First-principles data

compound  space group  theory  remark  excess enthalpy over a mechanical mixture of Cmcm CrCo2 and Cmcm FeCo2 [meV per atom]
CrFe3Co8  Cm  MACE-MPA-0 (machine-learned potential)  doubtful: the cell and its end members may not have kept one structure  8.707